compound; space group; case; functional; work function [eV]
orthorhombic NO2TaTi2; Amm2; (120) slab; r2SCAN meta-GGA; 3.7
hexagonal Ge2Nb; P6222; (0001) slab; r2SCAN+rVV10; 4.3
Ac2Ni2Ga; Immm; (310) surface, no spin; r2SCAN meta-GGA; 2.9
hexagonal NiRu3; P63/mmc; (20-21) slab, without spin polarization; r2SCAN meta-GGA; 5.0
monoclinic Cu3Ni4V2; C2/m; (001) slab; r2SCAN meta-GGA; 4.9
tetragonal BaGa3Ni5; P4/mmm; (001) slab, without spin polarization; r2SCAN meta-GGA; 1.5
orthorhombic NiPt2; Pnma; (010) slab; r2SCAN meta-GGA; 5.1
rhombohedral C4ScTi3; R-3m; (01-18) slab; r2SCAN meta-GGA; 4.7
hexagonal GaIn3Ni8TaTe8; P63/mmc; (10-12) slab, without spin polarization; r2SCAN+rVV10; 4.7
rhombohedral C2NOZr4; R-3m; (01-18) slab; r2SCAN meta-GGA; 2.5
orthorhombic In4Pt2Zr5; Pbam; (210) slab; r2SCAN meta-GGA; 4.1
orthorhombic In2PdPt; Cmcm; (131) slab; r2SCAN meta-GGA; 4.5
rhombohedral GeSc2Se; R-3m; (10-14) slab; r2SCAN meta-GGA; 4.1
YSi; Fm-3m; (311) surface; r2SCAN+rVV10; 2.8
hexagonal Ge3Rh5; P63/mcm; (10-12) slab; r2SCAN meta-GGA; 4.8
trigonal C10Ge6Zr15; P-3m1; (0001) slab; r2SCAN meta-GGA; 5.1
trigonal S28Ti15; P312; (0001) slab; r2SCAN+rVV10; 5.7
triclinic Pd4Sb; P-1; (113) slab; r2SCAN meta-GGA; 4.9
HfTi4N; C2/c; (111) surface; r2SCAN meta-GGA; 3.8
tetragonal FeTcTi2; P4/mmm; (102) slab; r2SCAN meta-GGA; 4.5
ReIr3; P63/mmc; (0001) surface; r2SCAN meta-GGA; 5.5
Pd2Cu; Immm; (051) surface; r2SCAN meta-GGA; 5.0
rhombohedral Nb3OsRe; R-3m; (11-23) slab; r2SCAN meta-GGA; 4.1
orthorhombic O8Ru3Ti; Immm; (010) slab; r2SCAN meta-GGA; 6.0